Computed values

α-Co (#194), ↑↓↑↓ spin order by AM05 -> electronic DOS in a window of about ±0.4 eV centered on the Fermi energy 2.596 states/eV per atom, max. atomic spin moment m$_{s}$ 0.000 μB, total energy relative to the calculation initialised with parallel magnetic moments 189.4 meV per Co atom; vs experimental value: Co (P63/mmc): ordered moment 1.72 μB (for Co, 0 K, neutron diffraction)
Al$_{8}$Ru$_{2}$Ni$_{3}$Rh$_{3}$ (#123), P4/mmm configuration, 50% heteroatomic pairs by MN15-L -> electronic DOS in a window of about ±0.4 eV centered on the Fermi energy 0.325 states/eV per atom
Al$_{5}$Mn$_{2}$Mg (#139) by SOGGA11 -> electronic DOS in a window of about ±0.4 eV centered on the Fermi energy 0.588 states/eV per atom, max. atomic spin moment m$_{s}$ 1.964 μB
V$_{2}$GeO$_{6}$ (#12), ferromagnetic configuration by MS-B86bl -> electronic DOS in a window of about ±0.4 eV centered on the Fermi energy 0.317 states/eV per atom, spin polarization around the Fermi energy 99.88 %, max. atomic spin moment m$_{s}$ 1.036 μB
MnFe2Pd2Ni7 (Pmm2), -1.5% biaxial strain in the (001) plane by rMS-RPBEl -> electronic DOS in a window of about ±0.4 eV centered on the Fermi energy 0.617 states/eV per atom, spin polarization around the Fermi energy -46.84 %, max. atomic spin moment m$_{s}$ 3.604 μB
ZrNb3Se8 (R-3m), +2.4% biaxial strain in the (0001) plane, other dimensions held by vdW-DF-C09 -> electronic DOS in a window of about ±0.4 eV centered on the Fermi energy 0.599 states/eV per atom
SrLaVO4 (Cmcm) by r²SCAN -> electronic DOS in a window of about ±0.4 eV centered on the Fermi energy 0.236 states/eV per atom, spin polarization around the Fermi energy 98.48 %, max. atomic spin moment m$_{s}$ 1.530 μB, relative energy E$_{rel}$ (reference: I4mm ordering) 4.528 meV per atom
ReWMoNbSe$_{8}$ (#25), +0.75% isotropic strain within the (010) plane by r²SCAN -> electronic DOS in a window of about ±0.4 eV centered on the Fermi energy 0.391 states/eV per atom
La$_{4}$Ge$_{2}$SSe (#65) by r²SCAN -> electronic DOS in a window of about ±0.4 eV centered on the Fermi energy 0.309 states/eV per atom, relative energy E$_{rel}$ (reference: P2/m ordering) -25.67 meV per atom
GaCo$_{4}$ (#87), ferromagnetic configuration by PBEsol+SOC -> electronic DOS in a window of about ±0.4 eV centered on the Fermi energy 1.251 states/eV per atom, max. atomic spin moment m$_{s}$ 1.325 μB, maximum absolute local orbital moment 0.068 μB
Co$_{3}$FeSi$_{2}$ (#8), Cm configuration, 38% heteroatomic pairs by GGA-PBEsol -> electronic DOS in a window of about ±0.4 eV centered on the Fermi energy 0.858 states/eV per atom, spin polarization around the Fermi energy -29.32 %, max. atomic spin moment m$_{s}$ 2.553 μB, energy relative to the C2/m ordering with 47% unlike pairs 8.618 meV per atom
Ta$_{7}$CaO$_{9}$ (#123) by GGA-PBEsol -> electronic DOS in a window of about ±0.4 eV centered on the Fermi energy 0.225 states/eV per atom, Hill shear modulus 121.3 GPa, Young's modulus E in the Hill approximation 310.5 GPa, single-crystal elastic constant C11 546.8 GPa, single-crystal elastic constant C12 104.1 GPa, single-crystal elastic constant C13 106.2 GPa
In2GaAs3 (C2/m), +2% biaxial strain in the (001) plane by DFT-LDA -> electronic DOS in a window of about ±0.4 eV centered on the Fermi energy 0.345 states/eV per atom
In$_{3}$Cr$_{2}$Hf$_{3}$ (#71), NSP calculation by r²SCAN -> electronic DOS in a window of about ±0.4 eV centered on the Fermi energy 1.052 states/eV per atom
BiIn$_{2}$S$_{4}$ (#74), uniaxial strain ∥ [010]: +4.5%, transverse dimensions constant by MS-PBEl (remark: doubtful: the average over energy may be far from the value at the Fermi level itself, and can even change the other way) -> electronic DOS in a window of about ±0.4 eV centered on the Fermi energy 0.249 states/eV per atom
Nb2Co8NiTa (P3m1) by vdW-DF -> electronic DOS in a window of about ±0.4 eV centered on the Fermi energy 1.286 states/eV per atom, spin polarization around the Fermi energy -5.22 %, max. atomic spin moment m$_{s}$ 0.452 μB
L10 MnRh (#123), keeping the PtMn lattice by WC -> electronic DOS in a window of about ±0.4 eV centered on the Fermi energy 1.345 states/eV per atom, max. atomic spin moment m$_{s}$ 3.018 μB; vs experimental value: unstrained MnRh (tetragonal CuAu (L1_0) type, P4/mmm): ordered moment 2.3 μB (for Mn, 77 K, neutron diffraction)
Co2Si3Ge (Pn-3m) by GGA-PBEsol -> electronic DOS in a window of about ±0.4 eV centered on the Fermi energy 0.351 states/eV per atom
Pd$_{8}$Pt$_{4}$Zr$_{3}$Hf (#139) by GAM -> electronic DOS in a window of about ±0.4 eV centered on the Fermi energy 0.700 states/eV per atom
InTe$_{2}$ (#205) by HSE06+D3(BJ) -> electronic DOS in a window of about ±0.4 eV centered on the Fermi energy 0.436 states/eV per atom, ΔE relative to Cmcm 142.1 meV per atom
Ni$_{2}$RuCo (#6) by r²SCAN -> electronic DOS in a window of about ±0.4 eV centered on the Fermi energy 1.134 states/eV per atom, spin polarization around the Fermi energy -33.84 %, max. atomic spin moment m$_{s}$ 1.890 μB
W$_{3}$VSe$_{7}$Te (#156) by rVV10 -> electronic DOS in a window of about ±0.4 eV centered on the Fermi energy 0.182 states/eV per atom, spin polarization around the Fermi energy -14.71 %, max. atomic spin moment m$_{s}$ 0.818 μB
Pt$_{6}$PdRuGe$_{4}$ (#6) by GGA-PBEsol -> electronic DOS in a window of about ±0.4 eV centered on the Fermi energy 0.323 states/eV per atom
W3ZrS7Te (P3m1), at 2 GPa by DFT-LDA (remark: doubtful: the average over energy may be far from the value at the Fermi level itself, and can even change the other way) -> electronic DOS in a window of about ±0.4 eV centered on the Fermi energy 0.159 states/eV per atom
D024 Pt$_{3}$Ti (#194), +2.25% [0001]/[11$\bar{2}$0] shear strain by vdW-DF2 -> electronic DOS in a window of about ±0.4 eV centered on the Fermi energy 0.618 states/eV per atom
NbMo3S8 (Imm2) by r2SCAN+D3(BJ)-ATM -> electronic DOS in a window of about ±0.4 eV centered on the Fermi energy 0.269 states/eV per atom
Ta3FeNi (Cmme) by GGA-PBEsol -> electronic DOS in a window of about ±0.4 eV centered on the Fermi energy 0.857 states/eV per atom, spin polarization around the Fermi energy -8.27 %, max. atomic spin moment m$_{s}$ 1.760 μB
PtNi$_{3}$Rh$_{4}$Ge$_{4}$ (#215), P = 3 GPa by vdW-DF-cx -> electronic DOS in a window of about ±0.4 eV centered on the Fermi energy 0.454 states/eV per atom
Ga$_{2}$AuPdZr$_{2}$ (#156), P3m1 configuration, 50% heteroatomic pairs by HSE -> electronic DOS in a window of about ±0.4 eV centered on the Fermi energy 0.433 states/eV per atom
BiInSb2Te6 (C2), Imm2 order with 67% unlike pairs by GGA-PBEsol -> electronic DOS in a window of about ±0.4 eV centered on the Fermi energy 0.452 states/eV per atom
Ta$_{6}$VZr$_{3}$Si$_{8}$ (#1) by r²SCAN -> electronic DOS in a window of about ±0.4 eV centered on the Fermi energy 0.398 states/eV per atom, spin polarization around the Fermi energy 26.28 %
Sn2Cu5S7 (C2), +2.4% biaxial strain in the (100) plane by r²SCAN -> electronic DOS in a window of about ±0.4 eV centered on the Fermi energy 0.397 states/eV per atom, E(ε) − E(0) 6.206 meV per atom, average in-plane stress (σ$_{xx}$ + σ$_{yy}$)/2 (tensile > 0) 2.164 GPa